First-principles data

compound & space group & case & method & remark & result \\
\hline
MgO & Fm-3m & Co on Mg's site, net spin 2 μB at charge +1 and 3 μB at charge 0, in a metastable form at charge +1 & DFT-r2SCAN & a lower electronic state was found; such barriers missed their lab check, and real ones can be far lower & classical capture barrier from the configuration-coordinate curves (electron capture at charge +1) 1.67 eV; Marcus capture barrier (electron capture at charge +1) 2.19 eV; classical capture barrier from the configuration-coordinate curves (hole capture at charge 0) 0.00 eV; Marcus capture barrier (hole capture at charge 0) 0.00 eV \\
alpha-alumina & - & O-site vacancy adjacent to a N atom occupying an O lattice site (VO–NO), net spin 1 μB at charge +2 and 0 μB at charge +1, in a metastable form at charge +2 & DFT-r2SCAN & such barriers missed their lab check, and real ones can be far lower & classical capture barrier from the configuration-coordinate curves (hole capture at charge +1) 0.03 eV; Marcus capture barrier (hole capture at charge +1) 0.03 eV \\
m-hafnium oxide & - & O-site vacancy adjacent to a Si atom occupying a Hf lattice site (VO–SiHf), on the O site with 3 Hf neighbours at a mean 2.08 Å, net spin 1 μB at charge +1 and 0 μB at charge 0, in a metastable form at charge +1 & DFT-HSE06 & one charge is never the lowest (negative U); such barriers missed their lab check, and real ones can be far lower & classical capture barrier from the configuration-coordinate curves (electron capture at charge +1) 0.15 eV; Marcus capture barrier (electron capture at charge +1) 0.12 eV \\
4H-SiC & P63mc & Ge on Si's site next to a vacancy of Si, on the hexagonal site of Si and the hexagonal site of Si, net spin 3 μB at charge -1 and 2 μB at charge -2, in a metastable form at charge -2 & DFT-HSE06 & the spin is unsure; the pair isn't bound at some charges; from an extrapolated curve; such barriers missed their lab check, and real ones can be far lower & classical capture barrier from the configuration-coordinate curves (electron capture at charge -1) 0.08 eV \\
monoclinic ZrO2 & P21/c & Se on O's site, on the O site with 3 Zr neighbours at a mean 2.09 Å, net spin 0 μB at charge +8 and 1 μB at charge +7 & HISS & it has rearranged away from the named sites; one charge is never the lowest (negative U); an unsure charge correction; one vibration describes it poorly; from an extrapolated curve; such barriers missed their lab check, and real ones can be far lower & classical capture barrier from the configuration-coordinate curves (electron capture at charge +8) 1.81 eV \\